Computed values

Calculations on the Al-Y pair (Al_Zr–Y_Hf) in ordered Hf0.5Zr0.5O2 (No. 7) (polar orthorhombic phase, Hf and Zr in alternate (001) planes, charge -1, spin 1/2, about C1 symmetry, nucleus: Zr with 7 O at 2.03 to 2.31 Å, 4.67 Å from the atom with the most spin) with PBEsol on HSE06 geometries (remark: this charge is never the stable one; the isotropic part is numerically unsure by about 3 MHz; the isotropic part lacks core polarization) yield an isotropic ⁹¹Zr hyperfine coupling a of -2.76 MHz. Calculations on the Sr-vacancy pair (Sr_Zr–V_O) in monoclinic ZrO2 (charge +1, spin 1/2, on the O site with 3 Zr at a mean 2.09 Å, about C1 symmetry, nucleus: Zr with 7 O at 2.04 to 2.19 Å, 2.17 Å from the atom with the most spin) with HSE06 (remark: this charge is never the stable one; the isotropic part is numerically unsure by about 3 MHz; the isotropic part lacks core polarization) yield an isotropic ⁹¹Zr hyperfine coupling a of 13.2 MHz. Calculations on the Zr-K pair (Zr_Si–K_i) in alpha-quartz SiO2 (No. 154) (charge 0, spin 1/2, about C1 symmetry, nucleus: Zr with 4 O at 1.98 to 2.03 Å, part of the defect and with the most spin) with PBEsol on HSE06 geometries (remark: hardly checked against measurements for such a metal; this charge is never the stable one; much of the isotropic part may be the PAW potential's error; the isotropic part is numerically unsure by about 3 MHz; the orbital term is left out, and may be large; the isotropic part lacks core polarization) yield an isotropic ⁹¹Zr hyperfine coupling a of -393 MHz. Calculations on Zr on Al's site next to a vacancy of N in wurtzite AlN (P63mc) (charge -1, spin 1/2, about Cs symmetry, nucleus: Zr with 4 N at 2.12 to 2.86 Å, part of the defect and with the most spin) with HSE06 (remark: hardly checked against measurements for such a metal; much of the isotropic part may be the PAW potential's error; the isotropic part is numerically unsure by about 3 MHz; the orbital term is left out, and may be large; the isotropic part lacks core polarization) yield an isotropic ⁹¹Zr hyperfine coupling a of -12.1 MHz. Calculations on a Zr-site vacancy (V_Zr) in zircon (ZrSiO4) (charge -1, spin 1/2, about C1 symmetry, nucleus: Zr with 8 O at 2.11 to 2.29 Å, 4.22 Å from the atom with the most spin) with PBEsol on HSE06 geometries (remark: this charge is never the stable one; the state is in doubt; the isotropic part is numerically unsure by about 3 MHz; the isotropic part lacks core polarization) yield an isotropic ⁹¹Zr hyperfine coupling a of 0.87 MHz.